compound, space group, functional, formation energy [eV/atom]
Sr3ZnS4, P4/mmm, PET-OMat-S+D3(BJ) (machine-learned potential), -1.76